Calculated properties

DD-r2SCANH run on SnGe2Si9 [No. 146], nitrogen incorporated on the germanium sublattice (N_Ge) (site 2 of 2), 1 out of 8 finished: calculated max. energy gap near E_F = 0.739 eV, calculated E_LUMO − E_HOMO = 0.739 eV, net spin magnetisation per cell = 1 Bohr magnetons, maximum site-projected spin moment = 0.249 Bohr magnetons
HSE run on MgCd2Hg2Te5 [F222], Sb substituting for Te (next to 4 Hg), 1 in 15 finished: calculated max. energy gap near E_F = 0.803 eV, calculated E_LUMO − E_HOMO = 0.000 eV
M06-SX run on In7P4As3 [No. 8], neutral indium vacancy (V_In) (site 1 of 7), 42-atom simulation cell (remark: doubtful: the k-mesh, or the interpolation on it, may be too coarse) finished: calculated max. energy gap near E_F = 0.472 eV, net spin magnetisation per cell = 3 Bohr magnetons, maximum site-projected spin moment = 0.217 Bohr magnetons
r2SCAN+D4 run on ordered In0.125Ga0.875Te0.25Se0.75 [No. 156], neutral interstitial hydrogen atom (H_i), 48-atom simulation cell finished: calculated max. energy gap near E_F = 0.418 eV, calculated E_LUMO − E_HOMO = 0.000 eV
HSE run on ordered In0.25Ga0.5Al0.25As [No. 82] finished: calculated max. energy gap near E_F = 1.430 eV, calculated E_LUMO − E_HOMO = 1.430 eV
DD-RSH-CAM run on KNaTeBr6 [No. 149], neutral interstitial lithium atom (Li_i), 27-atom simulation cell finished: calculated max. energy gap near E_F = 2.334 eV, net spin magnetisation per cell = 1 Bohr magnetons, maximum site-projected spin moment = 0.176 Bohr magnetons
HSE06+D3(BJ) run on YInSe3 [No. 156], antimony incorporated on the selenium sublattice (Sb_Se) (next to 1 In), 1 out of 27 (remark: doubtful) finished: calculated max. energy gap near E_F = 0.604 eV, calculated E_LUMO − E_HOMO = 0.604 eV
RS-DDH run on δ′-SrSiO3 [P21/c], Se substituting for O (site 3 of 6), 1 in 24 finished: calculated max. energy gap near E_F = 6.959 eV, calculated E_LUMO − E_HOMO = 6.959 eV
HSE run on In3Ga3As4Sb2 [No. 6] finished: calculated max. energy gap near E_F = 0.240 eV, calculated E_LUMO − E_HOMO = 0.240 eV
GGA-PBEsol run on La3BiO6 [No. 148], sulfur incorporated on the oxygen sublattice (S_O) (site 2 of 2), 1 out of 24 finished: calculated max. energy gap near E_F = 2.842 eV, calculated E_LUMO − E_HOMO = 2.842 eV
GGA-PBEsol run on RhTeCl, neutral rhodium vacancy (V_Rh) in a sheet, 36-atom simulation cell (remark: doubtful) finished: calculated max. energy gap near E_F = 0.340 eV
r²SCAN run on In5Ga2P2As5 [Imm2], neutral Ga vacancy, 28-atom cell finished: calculated max. energy gap near E_F = 0.239 eV, calculated E_LUMO − E_HOMO = 0.000 eV